Compound  Symmetry  System  Functional  Remark  Result
Pt₅Ni₇  #12  (0 0 1) surface plane, 5.5 Å slab  r²SCAN  -  surface energy 2.41 J m⁻²
Hg₂SiS₄  #121  (1 0 1) surface plane, 15.1 Å slab  HSE  -  calculated E_gap 2.46 eV
IrCo  #62  -  r²SCAN  -  density of electronic states g(E) within roughly 0.2 eV on either side of the Fermi level 1.060 states/eV per atom; spin polarization ratio near the Fermi energy 0.38 %; maximum local spin moment 1.887 μB
tetragonal zircon BiVO4  I41/amd  (100) surface, 7.3 Å film  SG4  doubtful: it includes the strain energy of another functional's geometry  surface energy 0.29 J m⁻²
Cu2CdGeSSe3  Cm  (010) surface, 12.0 Å film  AM05  -  CBM depth below vacuum 4.42 eV
V₂MoCr  #225  -  r²SCAN  -  lattice parameter a 5.963 Å; ρ 7.826 g/cm^3; ⟨d_NN⟩ 2.582 Å; smallest interatomic separation 2.582 Å
Au₅Cu  -  (010)-oriented film, film thickness ca. 8 Å, Miller–Bravais indices {11-20} in the hexagonal parent, Ag substitution at the outermost Au positions  HSE  -  calculated E_gap 0.00 eV
Cs₃As  #185  V_As[0], 24-atom host supercell, Cs-rich regime  vdW-DF  doubtful: it includes the strain energy of another functional's geometry  ΔE_f 1.61 eV
Ti₂Ru₃Sb₂  #160  -  GGA-PBEsol  -  E_f -0.57 eV per atom
LaRuIrP₂  #129  (1 0 0) surface plane, 8.4 Å slab  SOGGA  -  density of electronic states g(E) within roughly 0.2 eV on either side of the Fermi level 0.579 states/eV per atom
GeSi₁₂C  #160  In_Ge, 1 of 4 replaced  GFN1-xTB (tight binding)  -  density of electronic states g(E) within roughly 0.4 eV on either side of the Fermi level 0.118 states/eV per atom
GaAl₄P₄As  #8  (0 1 0) surface plane, 5.8 Å slab  HSE  -  IP 6.01 eV